1. Fe4Al3B2 (#123), Zn replacing Al (next to 2 Al, 4 B and 8 Fe), 1 in every 12 substituted: DFT (PBEsol) substitution energy 1.43 eV
2. Ti2IrPdCu2Al2 (#115), Fe replacing Pd, 1 in every 4 substituted: HSE06 hybrid DFT (remark: doubtful: it includes the strain energy of another functional's geometry) substitution energy 2.54 eV
3. In3Ga3N2As4 (#8), P replacing N, 1 in every 6 substituted: BEEF-vdW (remark: doubtful: it includes the strain energy of another functional's geometry) substitution energy -0.90 eV
4. TiWPt2Si4 (#123), Nb replacing Ti, 1 in every 4 substituted: r2SCAN meta-GGA substitution energy 0.38 eV
5. AuI (Cmcm), S substituting for I, 1 in 16: PET-MAD-S 1.6+D3(BJ) (machine-learned potential) substitution energy 0.98 eV
6. Zr5P2Se4 (#12), Hf replacing Zr (site 1 of 3), 1 in every 15 substituted: PET-OMAD-S (machine-learned potential) (remark: doubtful: it includes the strain energy of another functional's geometry) substitution energy 0.51 eV
7. In8GaSn6 (R-3), Si substituting for In (13-fold site), 1 in 16: PET-OMAD-S (machine-learned potential) substitution energy 0.73 eV
8. ScHfIrRh (F-43m), Ni substituting for Rh, 1 in 8: r2SCAN+rVV10 substitution energy 1.00 eV
9. Mg5GaSn (#123), Hg replacing Ga, 1 in every 8 substituted: PET-OMAD-S (machine-learned potential) substitution energy -0.41 eV
10. Sr2Ni9Ga (Cmmm), Al substituting for Ga, 1 in 4: vdW-DF2 (remark: doubtful: it includes the strain energy of another functional's geometry) substitution energy -0.60 eV
11. W2S3Te, Bi replacing W (next to 5 S and 1 Te) in a sheet, 1 in every 12 substituted: MACE-MPA-0 (machine-learned potential) substitution energy 3.39 eV
12. A15 Cr, substitutional Sc (12-fold site), 1 in every 32 substituted: r2SCAN+rVV10 (remark: doubtful: it includes the strain energy of another functional's geometry) substitution energy 2.61 eV